Calculated properties

| Formula | Symmetry | System | Method | Remark | Result |
|---|---|---|---|---|---|
| Ba₃Ge₂Si₂ | Immm, No. 71 | at 4.5 GPa | DFT-PBEsol | - | density of states within about 0.2 eV of the Fermi level 0.550 states/eV per atom |
| Fe₂PtAu₃Ir₂ | Pmmm, No. 47 | +1.6% biaxial strain in the (010) plane | DFT-PBEsol | - | density of states within about 0.2 eV of the Fermi level 1.024 states/eV per atom; spin polarisation near the Fermi level -48.71 %; largest spin moment on one atom 3.159 μB; energy relative to the unstrained cell 5.236 meV/atom; mean in-plane stress, positive in tension 3.406 GPa |
| Zr3Se5Te | R3 | -4.5% biaxial strain in the (0001) plane, other dimensions held | rev-vdW-DF2 | - | density of states within about 0.2 eV of the Fermi level 0.247 states/eV per atom; energy relative to the unstrained cell 41.52 meV/atom; mean in-plane stress, positive in tension -6.028 GPa |
| TiSe₂ | R3̄m, No. 166 | at 4 GPa | rMS-RPBEl | - | density of states within about 0.2 eV of the Fermi level 0.278 states/eV per atom; mean Fermi velocity 4.186 10⁵ m/s |
| Na₂Nb₂SeS₅ | Cm, No. 8 | on the lattice of Ag2Nb2SeS5 | DFT-PBEsol | - | density of states within about 0.2 eV of the Fermi level 0.208 states/eV per atom |
| IrBiTe | Pmn2₁, No. 31 | - | optB88-vdW | - | density of states within about 0.2 eV of the Fermi level 0.210 states/eV per atom |
| Zr₄PtCu | I422, No. 97 | +2% biaxial strain in the (100) plane, other dimensions held | DFT (r2SCAN) | - | density of states within about 0.2 eV of the Fermi level 1.023 states/eV per atom; energy relative to the unstrained cell 12.48 meV/atom; mean in-plane stress, positive in tension 4.971 GPa |
| SrAu3 | R-3m | - | v2-sregTM | - | density of states within about 0.2 eV of the Fermi level 0.315 states/eV per atom; mean Fermi velocity 7.785 10⁵ m/s |
| Ti₂MoAl₃ | Cmmm, No. 65 | - | optB88-vdW | - | density of states within about 0.2 eV of the Fermi level 0.688 states/eV per atom |
| TiCrP₈ | C2, No. 5 | - | DFT (LDA) | - | density of states within about 0.2 eV of the Fermi level 0.480 states/eV per atom; spin polarisation near the Fermi level -12.80 %; largest spin moment on one atom 0.459 μB |
| Hf₂Zr₆ON | Fm3̄m, No. 225 | -1% uniaxial strain along [110] | TM | - | density of states within about 0.2 eV of the Fermi level 0.796 states/eV per atom |
| Au2MnF6 | C2/m | - | vdW-DF-C09 | - | density of states within about 0.2 eV of the Fermi level 0.123 states/eV per atom; spin polarisation near the Fermi level 46.80 %; largest spin moment on one atom 2.860 μB |
| Eu₂In₆Cd | P3̄m1, No. 164 | - | hybrid DFT (HSE06) | - | density of states within about 0.2 eV of the Fermi level 0.378 states/eV per atom; spin polarisation near the Fermi level -6.60 %; largest spin moment on one atom 7.061 μB |
| V₅AlC₂ | P6̄m2, No. 187 | - | DFT-PBEsol | - | density of states within about 0.2 eV of the Fermi level 0.917 states/eV per atom |
| Ti2WB2 | P4/mbm | - | DFT-PBEsol | - | density of states within about 0.2 eV of the Fermi level 0.431 states/eV per atom; shear modulus (Hill average) 178.9 GPa; Young's modulus (Hill average) 431.4 GPa; elastic constant C11 507.1 GPa; elastic constant C12 128.0 GPa; elastic constant C13 129.4 GPa |
| Ag₂Au₆BiSb | C2, No. 5 | - | OFR2 | - | density of states within about 0.2 eV of the Fermi level 0.367 states/eV per atom |
| Sc₂ZrPd | P4/mmm, No. 123 | +1% biaxial strain in the (001) plane, other dimensions held | LAK | - | density of states within about 0.2 eV of the Fermi level 1.051 states/eV per atom; mean Fermi velocity 3.051 10⁵ m/s |
| BaSrPt₂Pb₆ | Amm2, No. 38 | - | DFT-PBEsol | - | density of states within about 0.2 eV of the Fermi level 0.415 states/eV per atom |
| CuAl₈ | I4/mmm, No. 139 | on the lattice of NbAl8 | LDA+SOC | - | density of states within about 0.2 eV of the Fermi level 0.340 states/eV per atom |
| Pt₄NiCu₅ | P4/mmm, No. 123 | +2% biaxial strain in the (001) plane | DFT (LDA) | doubtful | density of states within about 0.2 eV of the Fermi level 1.132 states/eV per atom; spin polarisation near the Fermi level -15.01 %; largest spin moment on one atom 0.209 μB |
| La₃RuGa | Fmmm, No. 69 | - | r2SCAN-L | - | density of states within about 0.2 eV of the Fermi level 0.730 states/eV per atom |
| Au6InAl | P4/mmm | - | hybrid DFT (HSE06) | - | density of states within about 0.2 eV of the Fermi level 0.293 states/eV per atom |
| Au₂Al₂C₃ | R3m, No. 160 | - | DFT-PBEsol | - | density of states within about 0.2 eV of the Fermi level 0.410 states/eV per atom |
| V₂MoCrN₄ | P6̄m2, No. 187 | - | DFT (r2SCAN) | - | density of states within about 0.2 eV of the Fermi level 0.476 states/eV per atom; shear modulus (Hill average) 243.0 GPa; Young's modulus (Hill average) 593.5 GPa; elastic constant C11 628.4 GPa; elastic constant C12 173.1 GPa; elastic constant C13 196.3 GPa |